Within r²SCAN+rVV10, HCl on 1 ML H-capped 4H-SiC(000-1) (one H atop each top C) (associative (non-dissociative) adsorption at 1.02 nm⁻²) is found to have a deformation energy of the surface of 0.01 eV, a deformation energy of the adsorbate of 0.00 eV, an interaction energy of the deformed adsorbate and surface of -0.18 eV, a nonlocal dispersion term of the adsorption energy of -0.10 eV, a zero-point energy change on adsorption of 0.03 eV and a highest harmonic wavenumber of the adsorbate of 2875 cm-1.

H2O2 on amorphous HfO2 with 6.7 OH/nm² (associative (non-dissociative) adsorption at 0.84 nm⁻²) was studied in r²SCAN+rVV10 (remark: one small patch, and a learned potential made the glass), where its deformation energy of the surface equals 0.45 eV, its deformation energy of the adsorbate equals 0.09 eV, its interaction energy of the deformed adsorbate and surface equals -1.88 eV, its nonlocal dispersion term of the adsorption energy equals -0.25 eV, its zero-point energy change on adsorption equals 0.08 eV and its highest harmonic wavenumber of the adsorbate equals 3191 cm-1.

adsorbed HfCl4 on a dried amorphous SiO2 surface having strained, exposed Si atoms and 1.4 free OH groups per nm² (associative (non-dissociative) adsorption at 0.69 nm⁻²) was studied in r²SCAN+rVV10 (remark: one small patch, and a learned potential made the glass; the surface is metastable, as it has a lower form; at best metastable, as a reacted form is lower in r2SCAN+rVV10), where its deformation energy of the surface equals 0.15 eV, its deformation energy of the adsorbate equals 0.44 eV, its interaction energy of the deformed adsorbate and surface equals -1.82 eV, its nonlocal dispersion term of the adsorption energy equals -0.44 eV, its zero-point energy change on adsorption equals 0.02 eV and its highest harmonic wavenumber of the adsorbate equals 385 cm-1.

Within r²SCAN+rVV10, benzaldehyde adsorbed on Si0.5Ge0.5(100)-(2×1), with one H on each dimer atom (coverage 0.82 per nm², intact) (remark: one random arrangement of the alloy; at best metastable, as a reacted form is lower in r2SCAN+rVV10) is found to have a deformation energy of the surface of 0.02 eV, a deformation energy of the adsorbate of 0.01 eV, an interaction energy of the deformed adsorbate and surface of -0.47 eV and a nonlocal dispersion term of the adsorption energy of -0.32 eV.

SiH3 adsorbed on silicon (100)-(2×1) terminated with one H per dimer atom (associative (non-dissociative) adsorption at 0.85 nm⁻²) was studied in r²SCAN+rVV10 (remark: a bond of the surface opens), where its deformation energy of the surface equals 2.38 eV, its deformation energy of the adsorbate equals 0.02 eV, its interaction energy of the deformed adsorbate and surface equals -3.16 eV, its nonlocal dispersion term of the adsorption energy equals -0.16 eV, its zero-point energy change on adsorption equals 0.10 eV and its highest harmonic wavenumber of the adsorbate equals 2197 cm-1.

Within r²SCAN+rVV10, AlCl3 adsorbed on a clean amorphous Al2O3 surface (associative (non-dissociative) adsorption at 0.90 nm⁻²) (remark: partly dissociated, with a bond stretched by over 18%; one small patch, and a learned potential made the glass; a bond of the surface opens) is found to have a deformation energy of the surface of 2.69 eV, a deformation energy of the adsorbate of 2.95 eV, an interaction energy of the deformed adsorbate and surface of -9.18 eV, a nonlocal dispersion term of the adsorption energy of -0.28 eV, a zero-point energy change on adsorption of 0.05 eV and a highest harmonic wavenumber of the adsorbate of 671 cm-1.

acetic acid adsorbed on bare cubic TaN(100), distorted (associative (non-dissociative) adsorption at 0.65 nm⁻²) was studied in r²SCAN+rVV10 (remark: the thin slab distorts; the surface is metastable, as it has a lower form; at best metastable, as a reacted form is lower in r2SCAN+rVV10), where its deformation energy of the surface equals 0.47 eV, its deformation energy of the adsorbate equals 2.73 eV, its interaction energy of the deformed adsorbate and surface equals -5.21 eV and its nonlocal dispersion term of the adsorption energy equals -0.36 eV.

Within r²SCAN+rVV10, phenol adsorbed on bare TiN(100) (coverage 0.86 per nm², intact) is found to have a deformation energy of the surface of 0.06 eV, a deformation energy of the adsorbate of 0.06 eV, an interaction energy of the deformed adsorbate and surface of -1.24 eV and a nonlocal dispersion term of the adsorption energy of -0.53 eV.